Task: estimate the HSEsol result for K2LiP in R3m (remark: without LO-TO splitting).
Answer: top zone-centre optical mode 302 1/cm

Q: What does DFT-r2SCAN give for CdSnSb2 in I-42d (+1.2% biaxial strain in the (100) plane) (remark: without LO-TO splitting)?
A: The top zone-centre optical mode is 176 1/cm.